First-principles data

According to BEEF-vdW, Al2 C6 Cl10 N2 S4 (P1̄, triclinic) has a mh* (harmonic average over directions) of 2.932 m_0.